DFT results

## Cd3MgS3Se [R3m]
DFT (PBEsol) results
long-wavelength refractive index (mean over directions): 2.432

## MgGa₂Te₄ [I4̄]
DFT (PBEsol) results
long-wavelength refractive index (mean over directions): 3.047

## ordered Ga₀.₈Al₀.₂P [I4̄]
DFT (PBEsol) results
long-wavelength refractive index (mean over directions): 3.179
birefringence (extraordinary less ordinary index): -0.002

## MgZrIrAl [F4̄3m]
DFT (PBEsol) results
long-wavelength refractive index (mean over directions): 4.406
birefringence (extraordinary less ordinary index): 0.000